First-principles data

With r²SCAN+U, we obtain for TaCe$_2$NaO$_6$ (P2$_1$/c, No. 14) a magnetic polarization J of 0.17 T. Calculations on TcFe$_2$Sr$_3$O$_9$ (C2/m, No. 12) with r²SCAN+U yield a magnetic polarization J of 0.26 T and a spin polarization at the Fermi level of -100 %. Calculations on Cr$_3$WP$_6$O$_{24}$ (P1, No. 1) with r²SCAN+U yield a magnetic polarization J of 0.16 T. Calculations on TiPu$_2$Na$_3$S$_6$ (C2/m, No. 12) with r2SCAN meta-GGA yield a magnetic polarization J of 0.48 T. Calculations on TiMnNa$_2$S$_4$ (P2/m, No. 10) with r2SCAN meta-GGA yield a magnetic polarization J of 0.39 T and a spin polarization at the Fermi level of 100 %. Calculations on PdSiF$_6$ (R-3, No. 148) with r2SCAN meta-GGA yield a magnetic polarization J of 0.25 T. Calculations on CeLa$_2$Rb$_3$O$_6$ (C2/m, No. 12) with r²SCAN+U yield a magnetic polarization J of 0.050 T. With r2SCAN meta-GGA, we obtain for Mn$_2$Ge (P-62m, No. 189) a magnetic polarization J of 1.73 T and a spin polarization at the Fermi level of -61 %. With r2SCAN meta-GGA, we obtain for Zn$_9$Cu$_2$Sc (P6/mmm, No. 191) a magnetic polarization J of 0.013 T and a spin polarization at the Fermi level of -3 %. With r2SCAN meta-GGA, we obtain for Pd$_2$Co$_2$Ti$_3$As$_4$ (Pm, No. 6) a magnetic polarization J of 0.094 T and a spin polarization at the Fermi level of -66 %. Calculations on Zr$_2$CoS$_4$ (Cm, No. 8) with r2SCAN meta-GGA yield a magnetic polarization J of 0.086 T. With r2SCAN meta-GGA, we obtain for PdCrAs (P-62m, No. 189) a magnetic polarization J of 0.79 T and a spin polarization at the Fermi level of 49 %. Calculations on Y4Mg3Co (P4/mmm) with r2SCAN meta-GGA yield a magnetic polarization J of 0.008 T and a spin polarization at the Fermi level of 2 %. Calculations on FePt4 (C2) with r2SCAN meta-GGA yield a magnetic polarization J of 0.76 T and a spin polarization at the Fermi level of -34 %. Calculations on Cu$_3$Pt$_4$Ni$_2$ (C2/m, No. 12) with r2SCAN meta-GGA yield a magnetic polarization J of 0.26 T and a spin polarization at the Fermi level of -43 %. Calculations on Pu$_2$SrSe$_4$ (Cmcm, No. 63) with r²SCAN+rVV10 yield a magnetic polarization J of 0.29 T. Calculations on Zr$_2$NpUN$_4$ (P2/m, No. 10) with r2SCAN meta-GGA yield a magnetic polarization J of 0.58 T and a spin polarization at the Fermi level of 22 %. Calculations on Cr2Co3Ni3 (Pmmm) with r2SCAN meta-GGA yield a magnetic polarization J of 0.17 T and a spin polarization at the Fermi level of 92 %. With r2SCAN meta-GGA, we obtain for Fe$_3$V$_{13}$ (Amm2, No. 38) a magnetic polarization J of 0.061 T and a spin polarization at the Fermi level of -20 %. With r2SCAN meta-GGA, we obtain for ZnPtMnCr (F-43m, No. 216) a magnetic polarization J of 0.17 T and a spin polarization at the Fermi level of 7 %. With r²SCAN+U+rVV10, we obtain for FeNiCl$_6$ (C2/m, No. 12) a magnetic polarization J of 0.13 T. With r2SCAN meta-GGA, we obtain for TiTaMn (Imma) a magnetic polarization J of 0.12 T and a spin polarization at the Fermi level of 34 %. Calculations on Cs3Na2VF9 (C2/m) with r²SCAN+U yield a magnetic polarization J of 0.044 T. With r2SCAN meta-GGA, we obtain for Eu3Gd(PO4)4 (Cm) a magnetic polarization J of 0.96 T.